DFT results

formula  case  method  remark  result
a free-standing (110) film of 4 cation layers cut from polar orthorhombic (Pca21) HfO2  polar axis c, bare  r2SCAN+rVV10  not checked against measurements  specific surface energy (mean of both faces) 1.99 J m-2; energy with respect to the bulk monoclinic (P21/c) phase 1175.9 meV per cation; energy of the parent bulk crystal relative to the bulk monoclinic (P21/c) phase 44.8 meV per cation; absolute electrostatic potential energy difference between the vacuum regions on either side of the slab 0.00 eV
freestanding Hf0.5Zr0.5O2 membrane with (-101) faces and 6 cation layers, derived from the monoclinic P21/c polymorph  plane-by-plane Hf/Zr ordering, uncovered surfaces  r2SCAN on r2SCAN+rVV10 geometries  not checked against measurements  specific surface energy (mean of both faces) 1.49 J m-2; energy with respect to the bulk monoclinic (P21/c) phase 541.8 meV per cation; absolute electrostatic potential energy difference between the vacuum regions on either side of the slab 0.00 eV
a free-standing (100) film of 6 cation layers cut from monoclinic (P21/c) ZrO2  with 3 H2O taken up on each face per 28 Å² cell  PBEsol on r2SCAN+rVV10 geometries  the same calculation in r2SCAN+rVV10 missed its lab check  specific surface energy (mean of both faces, relative to the crystal and free H2O at 0 K) -0.49 J m-2; E_ads per H2O on the clean slab (negative if exothermic) -1.203 eV